DFT-PBEsol predicts that an ultrathin sheet of AlCl3 has an electron affinity of 2.30 eV.

DFT-PBEsol predicts that a sheet of HfZrN2Br2 (+1.5% uniaxial strain in its plane, at right angles to a shortest lattice vector) has an electron affinity of 4.46 eV.

HSE06@PBE gives an ultrathin sheet of ZrNBr (isotropic in-plane strain of +1%) an electron affinity of 4.00 eV.

DFT-r2SCAN gives an ultrathin sheet of MoTe2 an electron affinity of 3.93 eV.

WC gives an ultrathin sheet of TiSSe (at the lattice parameters of SnSSe) an electron affinity of 5.65 eV.

DFT-PBEsol predicts that a sheet of BiSbSe2Te has an electron affinity of 4.77 eV.

DFT-PBEsol predicts that an ultrathin sheet of MoSe2 has an electron affinity of 3.77 eV.

DFT-r2SCAN predicts that a sheet of CaH2O2 has an electron affinity of 0.75 eV.

HSE06@PBE gives an ultrathin sheet of Ge2SSe an electron affinity of 3.01 eV.

optB88-vdW gives an ultrathin sheet of GaTe an electron affinity of 3.97 eV.

DFT-PBE predicts that an ultrathin sheet of BiInSe3 (isotropic in-plane strain of -0.8%) (remark: doubtful) has an electron affinity of 4.96 eV.

WC predicts that an ultrathin sheet of ScBiSb2Te6 (remark: doubtful) has an electron affinity of 4.61 eV.

DFT-PBE predicts that an ultrathin sheet of ZrPtS2Se2 (isotropic in-plane strain of +3.2%) (remark: doubtful) has an electron affinity of 5.25 eV.

PW91 predicts that an ultrathin sheet of VReS4 has an electron affinity of 4.55 eV.

DFT-PBEsol predicts that an ultrathin sheet of SnSO4 (isotropic in-plane strain of +0.5%) has an electron affinity of 3.56 eV.

PBE0@PBE predicts that a sheet of InS (+0.75% biaxial strain in its plane) has an electron affinity of 3.91 eV.